First-principles data

The (110) surface of FePt5Zn4 in P4/mmm (7.9 Å film) was studied in PBEsol, where its vacuum work function equals 4.90 eV.

Within PBEsol, a film with its surfaces parallel to the (100) planes of Ca2Pd2Bi intermetallic (ca. 8 Å thick, in the ordered crystal's own setting, outermost Ca sites occupied by Mg) is found to have a vacuum work function of 3.65 eV.

The (010) surface of HfRuSi in Pnma (4.0 Å film) was studied in HSE06, where its vacuum work function equals 4.38 eV.

A (11-20) slab of Au2AgZn intermetallic in R-3m, rhombohedral (film 13.1 angstroms in thickness) was studied in HSE06, where its vacuum work function equals 4.38 eV.